Calculated properties

r2SCAN with spin–orbit coupling predicts that Ga$_{2}$Li$_{3}$ (space group R-3m, #166) (r2SCAN-relaxed structure) has a product ρλ of resistivity and mean free path (constant mean free path, along a) of 14.6 ×10⁻¹⁶ Ω m², a product ρλ of resistivity and mean free path (constant mean free path, along c) of 18.1 ×10⁻¹⁶ Ω m² and a product ρλ of resistivity and mean free path (constant mean free path, from the conductivity's mean over directions) of 15.6 ×10⁻¹⁶ Ω m². RPBE//r2SCAN+rVV10 predicts that the reaction IiPr → C9H15N2* + H* (by C-H scission, with the H going to the surface's N; IiPr = 1,3-diisopropylimidazol-2-ylidene) on bare TiN(100) slab (cell footprint 1.16 nm²) (remark: r2SCAN+rVV10 missed its lab check on barriers; crowded by its periodic images) has an activation barrier (from the adsorbed state) of 1.37 eV and a transition-state energy (relative to the separated reactants) of 1.48 eV.